First-principles data

formula & space group & theory & energy of formation [eV/atom] \\
\hline
ZrNi6Ga6 & Immm & r²SCAN & -0.46 \\